Simulation summary

PdAc3O6 (P-1); hybrid DFT (HSE06); calculated least direct gap: 1.38 eV
KCsF3 (P2_1/m); hybrid DFT (HSE06); calculated least direct gap: 3.24 eV
NpPb3Na2Se6 (C2/m); hybrid DFT (HSE06); calculated least direct gap: 1.69 eV
Pb2MnPuO6 (C2/m); hybrid DFT (HSE06); calculated least direct gap: 2.80 eV
Np2BaK2S7 (I4/mmm); hybrid DFT (HSE06); calculated least direct gap: 1.17 eV
K2CrBr4 (P4/mmm); r2SCAN+U+rVV10; calculated least direct gap: 2.80 eV
CuSeO4·5H2O (P-1); hybrid DFT (HSE06); calculated least direct gap: 4.66 eV
NiMnCl4 (P2/m); hybrid DFT (HSE06); calculated least direct gap: 3.72 eV
Cs3Ca2CdBr9 (P-3m1); hybrid DFT (HSE06); calculated least direct gap: 4.74 eV; calculated band gap with spin-orbit coupling: 4.48 eV
Pu2LaK3S6 (C2/m); hybrid DFT (HSE06); calculated least direct gap: 2.51 eV
UScCa2S6 (P2_1/c); DFT (r2SCAN); calculated least direct gap: 1.32 eV; calculated band gap with spin-orbit coupling: 1.12 eV
Cs2AgCl7 (I4/mmm); hybrid DFT (HSE06); calculated least direct gap: 1.76 eV; calculated band gap with spin-orbit coupling: 1.65 eV
RbH2ICl8 (P-1); r2SCAN+rVV10; calculated least direct gap: 2.71 eV; calculated band gap with spin-orbit coupling: 2.38 eV
Tl2F3 (C2/m); hybrid DFT (HSE06); calculated least direct gap: 2.85 eV; calculated band gap with spin-orbit coupling: 2.35 eV; calculated least direct gap with spin-orbit coupling: 2.87 eV
SrSiO3 (Pna21); DFT (r2SCAN); calculated least direct gap: 4.97 eV
InAcTeO6 (P-31c); hybrid DFT (HSE06); calculated least direct gap: 4.52 eV; calculated band gap with spin-orbit coupling: 4.45 eV; calculated least direct gap with spin-orbit coupling: 4.45 eV